DFT results

With r²SCAN + SOC, we obtain for CsRbCdH4 in Cmcm a valence-band spin-orbit splitting Δ_SO of 0.13 eV, a valence-band spin splitting Δ_v of 0.00 meV, a k-linear spin-splitting coefficient of the valence band of 0.00 eV Å, a CB spin splitting of 0.00 meV and a conduction band spin splitting parameter α_c of 0.00 eV Å.